BeGeSb2 (I-42d) / r²SCAN+rVV10 / thermal pressure coefficient along the a axis at room temperature: 1.1 MPa/K / compressive thermal stress along b per unit temperature rise in a fixed cell at room temperature: 1.1 MPa/K / thermal pressure slope ∂Pth/∂T along c at room temperature: 1.1 MPa/K
titanium platinum silicide (TiPtSi) (Pnma) / DFT-r2SCAN / thermal pressure coefficient along the a axis at room temperature: 4.6 MPa/K / compressive thermal stress along b per unit temperature rise in a fixed cell at room temperature: 5.2 MPa/K / thermal pressure slope ∂Pth/∂T along c at room temperature: 5.2 MPa/K
shandite-type Co3In2S2 / DFT-r2SCAN / thermal pressure coefficient along the a axis at room temperature: 3.4 MPa/K / compressive thermal stress along b per unit temperature rise in a fixed cell at room temperature: 3.4 MPa/K / thermal pressure slope ∂Pth/∂T along c at room temperature: 4.5 MPa/K
ZrWO4 (I41/amd) / r²SCAN+U / thermal pressure coefficient along the a axis at room temperature: 6.4 MPa/K / compressive thermal stress along b per unit temperature rise in a fixed cell at room temperature: 6.4 MPa/K / thermal pressure slope ∂Pth/∂T along c at room temperature: 6.3 MPa/K
strontium calcium iridium oxide (Sr3CaIrO6) (R-3c) / DFT-r2SCAN / thermal pressure coefficient along the a axis at room temperature: 3.8 MPa/K / compressive thermal stress along b per unit temperature rise in a fixed cell at room temperature: 3.8 MPa/K / thermal pressure slope ∂Pth/∂T along c at room temperature: 4.2 MPa/K
orthorhombic Ba2In2O5 / DFT-r2SCAN / thermal pressure coefficient along the a axis at room temperature: 3.5 MPa/K / compressive thermal stress along b per unit temperature rise in a fixed cell at room temperature: 2.5 MPa/K / thermal pressure slope ∂Pth/∂T along c at room temperature: 3.0 MPa/K
Cu2MgGeSe4 (I-42m) / DFT-r2SCAN / thermal pressure coefficient along the a axis at room temperature: 1.7 MPa/K / compressive thermal stress along b per unit temperature rise in a fixed cell at room temperature: 1.7 MPa/K / thermal pressure slope ∂Pth/∂T along c at room temperature: 1.7 MPa/K
chalcopyrite AgAlSe2 (I-42d) / DFT-r2SCAN / thermal pressure coefficient along the a axis at room temperature: 1.3 MPa/K / compressive thermal stress along b per unit temperature rise in a fixed cell at room temperature: 1.3 MPa/K / thermal pressure slope ∂Pth/∂T along c at room temperature: 0.88 MPa/K
nevskite (BiSe) / r²SCAN+rVV10 / thermal pressure coefficient along the a axis at room temperature: 1.7 MPa/K / compressive thermal stress along b per unit temperature rise in a fixed cell at room temperature: 1.7 MPa/K / thermal pressure slope ∂Pth/∂T along c at room temperature: 1.3 MPa/K
copper oxide (CuO) (P4_2/mmc) / DFT-r2SCAN / thermal pressure coefficient along the a axis at room temperature: 2.5 MPa/K / compressive thermal stress along b per unit temperature rise in a fixed cell at room temperature: 2.5 MPa/K / thermal pressure slope ∂Pth/∂T along c at room temperature: 3.1 MPa/K
BaCu2S2 (Pnma) / DFT-r2SCAN / thermal pressure coefficient along the a axis at room temperature: 4.3 MPa/K / compressive thermal stress along b per unit temperature rise in a fixed cell at room temperature: 5.1 MPa/K / thermal pressure slope ∂Pth/∂T along c at room temperature: 5.1 MPa/K
Mg2PN3 (Cmc2_1) / DFT-r2SCAN / thermal pressure coefficient along the a axis at room temperature: 2.5 MPa/K / compressive thermal stress along b per unit temperature rise in a fixed cell at room temperature: 2.6 MPa/K / thermal pressure slope ∂Pth/∂T along c at room temperature: 2.1 MPa/K
delafossite AgRhO2 (R-3m) / DFT-r2SCAN / thermal pressure coefficient along the a axis at room temperature: 2.8 MPa/K / compressive thermal stress along b per unit temperature rise in a fixed cell at room temperature: 2.8 MPa/K / thermal pressure slope ∂Pth/∂T along c at room temperature: 3.4 MPa/K
CdInPS (R3m) / r²SCAN+rVV10 / thermal pressure coefficient along the a axis at room temperature: 0.87 MPa/K / compressive thermal stress along b per unit temperature rise in a fixed cell at room temperature: 0.87 MPa/K / thermal pressure slope ∂Pth/∂T along c at room temperature: 0.85 MPa/K
rhombohedral Al4C3 (R-3m) / DFT-r2SCAN / thermal pressure coefficient along the a axis at room temperature: 2.8 MPa/K / compressive thermal stress along b per unit temperature rise in a fixed cell at room temperature: 2.8 MPa/K / thermal pressure slope ∂Pth/∂T along c at room temperature: 3.1 MPa/K
barium silicide (Ba3Si4) (P4_2/mnm) / DFT-r2SCAN / thermal pressure coefficient along the a axis at room temperature: 1.4 MPa/K / compressive thermal stress along b per unit temperature rise in a fixed cell at room temperature: 1.4 MPa/K / thermal pressure slope ∂Pth/∂T along c at room temperature: 1.1 MPa/K